Computed values

r2SCAN meta-GGA predicts that Sc4Ni3Ga (R-3m) has a real part of the relative permittivity at 633 nm of 2.2 and an optical dielectric constant (imaginary part, 633 nm) of 9.4.
r2SCAN meta-GGA gives Ag2SbAsSe4 (No. 74) a real part of the relative permittivity at 633 nm of 26 and an optical dielectric constant (imaginary part, 633 nm) of 46.
r2SCAN meta-GGA predicts that Mg3Pd2Sn3 (No. 63) has a real part of the relative permittivity at 633 nm of -5.4 and an optical dielectric constant (imaginary part, 633 nm) of 20.
r2SCAN meta-GGA predicts that NdAu3Al7 (No. 167) has a real part of the relative permittivity at 633 nm of 5.7 and an optical dielectric constant (imaginary part, 633 nm) of 32.
r2SCAN meta-GGA predicts that Sc4Cu3Au (No. 47) has a real part of the relative permittivity at 633 nm of -3.1 and an optical dielectric constant (imaginary part, 633 nm) of 6.8.
r2SCAN meta-GGA predicts that Ca2Pd5Zn2Ga (No. 127) has a real part of the relative permittivity at 633 nm of -8.5 and an optical dielectric constant (imaginary part, 633 nm) of 12.
r2SCAN meta-GGA gives SrSc4Ni5 (P4/mmm) a real part of the relative permittivity at 633 nm of -2.1 and an optical dielectric constant (imaginary part, 633 nm) of 8.2.
r2SCAN meta-GGA predicts that TiFe4Si2 (No. 136) has a real part of the relative permittivity at 633 nm of -1.7 and an optical dielectric constant (imaginary part, 633 nm) of 27.
r2SCAN meta-GGA gives Y2Co2SnC (Immm) a real part of the relative permittivity at 633 nm of 0.32 and an optical dielectric constant (imaginary part, 633 nm) of 17.
r2SCAN meta-GGA gives ScGaAl (No. 194) a real part of the relative permittivity at 633 nm of -0.78 and an optical dielectric constant (imaginary part, 633 nm) of 20.
r2SCAN meta-GGA gives Ti6NbIr5 (Immm) a real part of the relative permittivity at 633 nm of 2.7 and an optical dielectric constant (imaginary part, 633 nm) of 36.
r2SCAN meta-GGA predicts that Rh4Pt5Zn (No. 123) has a real part of the relative permittivity at 633 nm of -23 and an optical dielectric constant (imaginary part, 633 nm) of 25.
r2SCAN meta-GGA gives Sr2Au3Zn (Fmmm) a real part of the relative permittivity at 633 nm of -6.3 and an optical dielectric constant (imaginary part, 633 nm) of 13.
r2SCAN meta-GGA predicts that Cu3Ag (Cmcm) has a real part of the relative permittivity at 633 nm of -11 and an optical dielectric constant (imaginary part, 633 nm) of 6.3.
r²SCAN+rVV10 predicts that BaSnAsO (P63mc) has a real part of the relative permittivity at 633 nm of 8.8 and an optical dielectric constant (imaginary part, 633 nm) of 5.8.
r2SCAN meta-GGA gives Y4MgZn2Al (No. 166) a real part of the relative permittivity at 633 nm of 4.7 and an optical dielectric constant (imaginary part, 633 nm) of 20.
r2SCAN meta-GGA gives CaAu4Ga2 (No. 139) a real part of the relative permittivity at 633 nm of -19 and an optical dielectric constant (imaginary part, 633 nm) of 18.
r2SCAN meta-GGA predicts that BaSr2Ge4 (Immm) has a real part of the relative permittivity at 633 nm of 8.1 and an optical dielectric constant (imaginary part, 633 nm) of 8.6.
r2SCAN meta-GGA predicts that Sc3RhGa5 (Amm2) has a real part of the relative permittivity at 633 nm of 6.1 and an optical dielectric constant (imaginary part, 633 nm) of 23.
r2SCAN meta-GGA predicts that LaIrSn2 (No. 71) has a real part of the relative permittivity at 633 nm of 8.6 and an optical dielectric constant (imaginary part, 633 nm) of 15.
r2SCAN meta-GGA gives HfPtCuGa (No. 216) a real part of the relative permittivity at 633 nm of -7.2 and an optical dielectric constant (imaginary part, 633 nm) of 27.
r2SCAN meta-GGA predicts that Sc4ZrRu (No. 123) has a real part of the relative permittivity at 633 nm of -2.0 and an optical dielectric constant (imaginary part, 633 nm) of 13.
r2SCAN meta-GGA predicts that ordered NiGa0.5Al1.5 (No. 115) has a real part of the relative permittivity at 633 nm of -7.8 and an optical dielectric constant (imaginary part, 633 nm) of 6.5.
r2SCAN meta-GGA predicts that ThCr2Si2-type TlCo2S2 (No. 139) has a real part of the relative permittivity at 633 nm of 13 and an optical dielectric constant (imaginary part, 633 nm) of 11.
r2SCAN meta-GGA gives PtCu4Au (No. 47) a real part of the relative permittivity at 633 nm of -9.7 and an optical dielectric constant (imaginary part, 633 nm) of 16.
r2SCAN meta-GGA gives Y3Al2Sn2 (No. 71) a real part of the relative permittivity at 633 nm of 7.9 and an optical dielectric constant (imaginary part, 633 nm) of 20.
r2SCAN meta-GGA gives Sc4NiPdCu2 (No. 166) a real part of the relative permittivity at 633 nm of -2.1 and an optical dielectric constant (imaginary part, 633 nm) of 7.0.
r2SCAN meta-GGA gives Nb5Si (Cmmm) a real part of the relative permittivity at 633 nm of -6.7 and an optical dielectric constant (imaginary part, 633 nm) of 27.
r2SCAN meta-GGA predicts that YPtSn (Pnma) has a real part of the relative permittivity at 633 nm of 0.89 and an optical dielectric constant (imaginary part, 633 nm) of 13.
r2SCAN meta-GGA gives uranium tetraboride (No. 127) a real part of the relative permittivity at 633 nm of 1.3 and an optical dielectric constant (imaginary part, 633 nm) of 18.
r2SCAN meta-GGA predicts that Nb4ZnC3 (No. 194) has a real part of the relative permittivity at 633 nm of 12 and an optical dielectric constant (imaginary part, 633 nm) of 29.
r2SCAN meta-GGA predicts that HfZrPd2Cu2Al2 (No. 115) has a real part of the relative permittivity at 633 nm of -2.4 and an optical dielectric constant (imaginary part, 633 nm) of 13.